With r²SCAN+rVV10, we obtain for the (100) surface of orthorhombic BeSiN2 (Pna21) a surface energy of 2.9 J/m2. Calculations on Ba2SrTeO6 (R-3) with diffusion Monte Carlo on cohesion (with LDA's fixed nodes, against r²SCAN) yield a correction by diffusion Monte Carlo to the cohesive energy of -0.17 eV per atom. Calculations on VNiGa (P6_3/mmc, #194) with DFT (PBEsol) yield a net moment of 0.0 μB/atom. Calculations on tetragonal barium tungstate with AFQMC on the volume (with the RPA's size correction) yield a volume by AFQMC of 16.54 Å³ per atom and a correction by AFQMC to the volume of -1.7 %. With r2SCAN meta-GGA, we obtain for the (11-20) surface of MnCuGa (P63/mmc) a surface energy of 1.5 J/m2. Calculations on AgVI3 (Pnma, #62) with HSE06 hybrid DFT yield a computed band gap of 3.0 eV. With r2SCAN meta-GGA, we obtain for damiaoite (PtIn2) a net moment of 0.0 μB/atom. Calculations on NaAgCdSe2 (P2/m) with r2SCAN meta-GGA yield a computed least direct gap of 0.84 eV.